crystal; symmetry; system; method; remark; result
zinc-blende Ge0.5Si0.5; -; substitutional Mn impurity at the Ge site (Mn_Ge), chemically ordered model, uncharged defects at 1E20/cm³, 3 unpaired e⁻ per defect; PBEsol (partly with r²SCAN force constants) + T-matrix and Boltzmann transport; "the same calculation in r2SCAN missed its lab check; leaves out scattering by the defect's spin or reorientation; rough, as its electronic state depends on the k-points; the real, disordered material conducts heat much less well"; "mean phonon-defect scattering rate at 0.5 THz (mass perturbation only) 0.00071 ns⁻¹; mean phonon-defect scattering rate at 1 THz (mass perturbation only) 0.012 ns⁻¹; mean phonon-defect scattering rate at 1.5 THz (mass perturbation only) 0.072 ns⁻¹; mean phonon-defect scattering rate at 2 THz (mass perturbation only) 0.36 ns⁻¹; mean phonon-defect scattering rate at 3 THz (mass perturbation only) 5.4 ns⁻¹; mean phonon-defect scattering rate at 4 THz (mass perturbation only) 8.6 ns⁻¹"
aqueous [Mo(H2O)6]³⁺; -; octahedral, quartet; ωB97M-V/SMD//B3LYP-D4 with no outer waters; -; "highest occupied MO energy -9.803 eV; LUMO level (possibly a diffuse orbital) 0.199 eV; solvation free energy (continuum model) -1944.8 kJ/mol; μ (center-of-mass origin) 5.13 D"
amorphous Al2O3 with 7.2 OH per nm²; -; "reaction [C4H12NSi]* + Mo(PhEt)2 → [C4H12NSi]Mo(PhEt)* + PhEt (Mo(PhEt)2 = bis(ethylbenzene)molybdenum) at a full inhibitor layer of bis(dimethylamino)dimethylsilane (bound by SiMe2(NMe2)2 + H* → SiC4H12N* + C2H7N; 1.8 per nm²), less one molecule per cell,, 1.11 nm² cell, gas at 10 Pa"; transition-state theory on HSE06-D3(BJ)//r²SCAN+rVV10; "not checked against measurements; crowded by its periodic images; from a constrained structure, not a true saddle; one patch of a glass that a learned potential made; the slab has a lower form; with estimated vibrations"; "log₁₀ of the net reaction rate per surface site (s⁻¹) at 150 °C, side reactions ignored -27.0; log₁₀ of the net reaction rate per surface site (s⁻¹) at 250 °C, side reactions ignored -21.1; log₁₀ of the net reaction rate per surface site (s⁻¹) at 350 °C, side reactions ignored -18.1"
glassy InGaZnO4; -; "In atom (bonded to 5 O; 3.47 Å from the defect) at interstitial H (charge -1; as H on metal; nearest metals Ga at 1.6 Å, Ga at 2.1 Å, Zn at 3.3 Å, In at 3.3 Å and Ga at 3.3 Å)"; HSE06 on r²SCAN geometries; "such values missed their lab check, which had only other elements; a learned potential made the glass; usually not the lowest form at this charge; the sign means little, as η is near 1"; ¹¹⁵In NMR quadrupolar coupling parameter C_Q -206 MHz
CH3N(CH2)CH3* → CH3N(CH)CH3* + H* on Al/Rh-terminated RhAl(110); -; -; r²SCAN+rVV10//rev-vdW-DF2; not checked against measurements; ΔrE for separately adsorbed species 0.10 eV
N + W system (two neutral atoms in free space); -; spin-polarized (unrestricted), lowest state found; scalar-relativistic r²SCAN; -; "⟨S²⟩ value at R = 0.2 Å 0.75; ⟨S²⟩ value at R = 0.25 Å 0.75; ⟨S²⟩ value at R = 0.3 Å 0.75; ⟨S²⟩ value at R = 0.35 Å 0.75; ⟨S²⟩ value at R = 0.4 Å 0.75; ⟨S²⟩ value at R = 0.45 Å 0.75"
bare Mo(110) vs. amorphous Si3N4 (4.3 nm⁻² NH2, 4.3 nm⁻² NH); -; "initial uptake of dicarbonyl(methylcyclopentadienyl)(nitrosyl)molybdenum after the inhibitor bis(dimethylamino)dimethylsilane (100 Pa; a layer with a one-molecule gap in each cell wherever it stays), partial pressure of the precursor: 10 Pa"; transition-state theory on r²SCAN+rVV10 (no better than guessing on published processes); "this method missed its lab check on sticking probabilities; first steps on ideal surfaces, not a film's selectivity; one patch of a glass that a learned potential made; the slab has a lower form; this approach missed its lab check on selectivity; uptake on Mo(110) may be too high"; "decadic logarithm of the uptake rate ratio r(Mo(110))/r(Si3N4) at 150 °C 11.4; decadic logarithm of the uptake rate ratio r(Mo(110))/r(Si3N4) at 250 °C 10.3; decadic logarithm of the uptake rate ratio r(Mo(110))/r(Si3N4) at 350 °C 9.5"
alpha-AlF3; R-3c, No. 167; substitutional Mo impurity at the Al site (Mo_Al), using elemental reference phases for the atomic chemical potentials; rev-vdW-DF2 with HSE06 band edges; not checked against measurements; "formation energy (EF = Eg/2) 6.07 eV; ground-state defect charge for EF − EV = Eg/2 0.00 e"
zircon-type HfSiO4; -; substitutional Sb impurity at the Si site (Sb_Si); DD-RSH-CAM; this charge state isn't settled; "dNN(Sb–O) at q = +1 1.81 Å; magnitude of the Sb displacement from its lattice site for defect charge +1 0.00 Å; dNN(Sb–O) at q = 0 1.89 Å; magnitude of the Sb displacement from its lattice site for defect charge 0 0.33 Å; dNN(Sb–O) at q = -1 1.95 Å; magnitude of the Sb displacement from its lattice site for defect charge -1 0.49 Å"
polar orthorhombic ZrO2 (space group Pca2_1) with 6.25% of the cations replaced by Y and 6.25% by Ta; -; ε = 0% (biaxial), (001) film, Zr28Y2Ta2O64 SQS supercell, uniform P reversal, oxygen moving across the cation planes via a Pbcm structure; DFT (LDA); "the same calculation in r2SCAN+rVV10 missed its lab check; real films switch at far lower fields"; "intrinsic coercive field for forward switching, from the steepest slope of the energy path 14.9 MV/cm; intrinsic Ec from the steepest slope of the path (backward) 15.2 MV/cm"
Ta; P42/mnm; dissolved Co; optB86b-vdW on r²SCAN geometries; the same calculation in r2SCAN missed its lab check; activation energy for interstitial diffusion at equilibrium, referenced to the most stable site 2.65 eV
gas-phase reaction GaFCl2 → GaCl2 + F; -; -; PBE0-D3(BJ); not checked against measurements; "bond dissociation enthalpy at 298 K 487.6 kJ/mol; reaction entropy change at 298 K, 1 bar 138 J/(mol K)"
CrB-type ZrAl; Cmcm; -; hybrid DFT (HSE06); not checked against measurements; "resistivity–mean free path product for transport along a, constant-λ approximation 7.31 ×10⁻¹⁶ Ω m²; ρ₀λ product along b (constant mean free path approximation) 23.3 ×10⁻¹⁶ Ω m²; (ρ₀λ)_c, constant mean free path 21.5 ×10⁻¹⁶ Ω m²; direction-averaged ρ₀λ product (constant mean free path approximation) 13.3 ×10⁻¹⁶ Ω m²"
BHOC(CF3)(CHC(CF3)(O))* → hfac* + BH* on Cu(111); -; hfac: hexafluoroacetylacetonate; RPBE//rev-vdW-DF2; -; ETS − EIS, with the adsorbed reactant as initial state 0.38 eV
surface-fluorinated rutile TiO2(110) (5.2 F_t and 5.2 F_br per nm²); -; "surface O atom (bonded to 3 Ti; 1.9 Å below the surface's top heavy atom; one of 12 alike)"; PBEsol ΔSCF on r²SCAN+rVV10 geometries; "its lab check passed, but had no case like this; one of several forms of this termination; the surface is metastable, as it has a lower form"; "O 1s core-electron binding energy (CEBE) relative to vacuum after calibration to a single measured line 537.41 eV; O 1s core-level shift with respect to the substrate line 0.37 eV"
ring-C6 adsorbed on Al-terminated RuAl(100); -; ring-C6: a ring of bare carbon atoms; rev-vdW-DF2; this method missed its lab check; formation energy w.r.t. CH4(g) + H2(g) 13.06 eV